DFT results

La3OsO8 (P-1, #2) by DFT-r2SCAN → E_f -2.82 eV atom⁻¹
CsKReF6 (P-31c, #163) by DFT-r2SCAN → E_f -2.74 eV atom⁻¹
Rb4AgPu3S8 (R-3m, #166) by r2SCAN+rVV10 → E_f -1.61 eV atom⁻¹
Cs2TcOBr5 (I4mm, #107) by r2SCAN+rVV10 → E_f -1.37 eV atom⁻¹